According to DFT (LDA), a free-standing 2D crystal of TiSnSe₄ (+0.75% biaxial strain in its plane) has a workfunction of 5.8 eV. According to DFT-PBE, a free-standing 2D crystal of HfSn₂Te₃S₂Se (-0.5% biaxial strain in its plane) has a workfunction of 5.4 eV. At the hybrid DFT (HSE06) level, a sheet of PtMoSeTe3 (remark: doubtful: this k-mesh is coarse for a metal) shows a workfunction of 4.4 eV. At the r²SCAN+rVV10 level, a sheet of MoSnS2Te2 (on the lattice of MoReS2Te2) (remark: doubtful) shows a workfunction of 4.6 eV. According to optB86b-vdW, a free-standing 2D crystal of TaMoS₄ has a workfunction of 6.1 eV. At the DFT (LDA) level, a sheet of HfSTe (+0.5% biaxial strain in its plane) (remark: doubtful) shows a workfunction of 4.9 eV. According to PW91, a sheet of C (+1.2% biaxial strain in its plane) has a workfunction of 4.4 eV. According to optB88-vdW, a free-standing 2D crystal of ZrWS₂Se₂ (remark: doubtful) has a workfunction of 5.3 eV. According to DFT-PBE, a free-standing 2D crystal of LaCBr (on the lattice of YCBr) has a workfunction of 4.9 eV. According to DFT (r2SCAN), a free-standing 2D crystal of NbMoS₄ (+0.75% uniaxial strain in its plane, at right angles to a shortest lattice vector) has a workfunction of 6.2 eV. At the PBE+rVV10L level, a free-standing 2D crystal of GeSc₂Se₂Te₂ (remark: doubtful) shows a workfunction of 5.4 eV. According to PBE+D3(BJ), a free-standing 2D crystal of zinc aluminum telluride (remark: doubtful) has a workfunction of 3.5 eV. According to revPBE, a free-standing 2D crystal of TiSnS₂Se₂ (+4.5% biaxial strain in its plane) (remark: doubtful) has a workfunction of 6.0 eV. According to DFT-PBE, a free-standing 2D crystal of hafnium pentatelluride (+1.5% biaxial strain in its plane) has a workfunction of 4.6 eV. At the PW91 level, a free-standing 2D crystal of MoReSe₄ (-1.5% biaxial strain in its plane) shows a workfunction of 4.3 eV. At the DFT-PBE level, a free-standing 2D crystal of WReS₄ shows a workfunction of 4.3 eV. At the DFT-PBEsol level, a sheet of FeS shows a workfunction of 4.9 eV. According to optB88-vdW, a sheet of AlGaCuS4 (remark: doubtful) has a workfunction of 6.8 eV. At the DFT-PBEsol level, a sheet of TaWS4 (-1.5% biaxial strain in its plane) shows a workfunction of 5.8 eV. According to DFT (r2SCAN), a free-standing 2D crystal of MnFeBr₄ has a workfunction of 5.2 eV. According to DFT-PBEsol, a free-standing 2D crystal of PbTl₂GeTe₂ (-2.4% uniaxial strain along a shortest lattice vector) has a workfunction of 5.0 eV. According to DFT-PBEsol, a sheet of WMoTe4 has a workfunction of 4.5 eV. At the optB88-vdW level, a sheet of ZrSnSe4 (+2% uniaxial strain in its plane, at right angles to a shortest lattice vector) shows a workfunction of 6.2 eV. At the DFT-PBEsol level, a free-standing 2D crystal of ordered W₀.₅Mo₀.₅O₃ (remark: doubtful) shows a workfunction of 8.4 eV.